ZrNiSi3 (space group Cmmm); r2SCAN; magnetic moment per atom 0.00 μB per atom